Simulation summary

Compound	Space group	Functional	Volume per atom [Å3/atom]
monoclinic Hf4MgN8Zn3	#5	HSE	13.6